Calculated properties

Compound; Symmetry; Functional; Remark; Energy of mixing ΔE_mix (reference states: LiF and CsF, both in space group Fm-3m) [meV/atom]
CsLi3F4; Pm-3m; DFT (PBEsol); doubtful: the cell and its end members may not have kept one structure; 589.8